Calculated properties

formula; symmetry; method; remark; magnetization M [μB per atom]
Ti6Co16Si7; R-3m; r2SCAN; the magnetic order is undecided; 0.65
Ca2F7Y; P-1, No. 2; PBEsol; -; 0.00
BaGaZn; P63/mmc, No. 194; r2SCAN; -; 0.00
ordered Ga0.5Al0.5S; P212121, No. 19; r2SCAN; -; 0.00